Calculated properties

compound	space group	case	method	remark	average electron effective mass [m_0]
NaBiTi2O6 (BNT)	P4mm	-	BLYP	doubtful	0.88
ordered Cd0.5Zn0.5Se0.875Te0.125	Pmm2	+4.5% shear strain between [001] and [100]	r²SCAN	-	0.11
Ca2HfS4	Pbam	-	mBEEF	-	0.64
AuGaSe2	Ibam	-	mTASK	-	0.22